Computed values

compound & space group & case & theory & remark & result \\
\hline
Ta2MgO6 & Pbcn, orthorhombic & oxygen-site fluorine (FO), Wyckoff position 8d at (0.08, 0.12, 0.59), chemical potential limit that minimizes the defect formation energy & r2SCAN with HSE06 band edges & - & defect formation energy at the valence band maximum (q = +1) -3.70 eV; defect formation energy at the valence band maximum (q = 0) 0.65 eV; defect formation energy at the valence band maximum (q = -1) 5.78 eV \\
AgI3O8 & Pnc2, orthorhombic & silver monovacancy (VAg), Wyckoff position 2a at (0, 0, 0), chemical potentials set by the host's decomposition phases & r2SCAN with HSE06 band edges & further charges may be stable & defect formation energy at the valence band maximum (q = 0) 0.85 eV; defect formation energy at the valence band maximum (q = -1) 1.79 eV \\
YAB (YAl3B4O12) & - & aluminum antisite on the yttrium site (AlY), Δμ at the growth limit of lowest defect ΔHf & r2SCAN with HSE06 band edges & - & defect formation energy at the valence band maximum (q = 0) 1.99 eV; defect formation energy at the valence band maximum (q = -1) 8.11 eV; defect formation energy at the valence band maximum (q = -2) 14.86 eV \\
antimonselite (Sb2Se3) & - & antimony-site cobalt (CoSb), 4c site at fractional coordinates (0.36, 0.25, 0.96), growth optimized for forming this defect & r2SCAN+rVV10 with HSE06 band edges & - & defect formation energy at the valence band maximum (q = +2) 1.12 eV; defect formation energy at the valence band maximum (q = +1) 1.09 eV; defect formation energy at the valence band maximum (q = 0) 1.21 eV; defect formation energy at the valence band maximum (q = -1) 1.67 eV; defect formation energy at the valence band maximum (q = -2) 3.02 eV; defect formation energy at the valence band maximum (q = -3) 4.42 eV \\